Computed values

## Ni4Si3P (Pm)
r²SCAN results
bulk modulus: 175 GPa

## GeTe (germanium monotelluride) (P2_13)
HSE06 with spin-orbit coupling results
calculated band gap: 1.0 eV
measured: GeTe (R3m): optical gap 0.8 eV (crystalline, approximate absorption edge, probably Burstein-shifted above the true gap)

## Mg2Ga2(CN2)5 (P-1)
r2SCANh results
electronic permittivity: 3.18
lowest optical vibration at Γ: 94 cm⁻¹
highest vibration at Γ, with the longitudinal shift: 2320 cm⁻¹

## ScTaO4 (scandium orthotantalate) (I4_1/a)
HSE results
calculated least direct gap: 5.80 eV
calculated band gap with spin-orbit coupling: 5.48 eV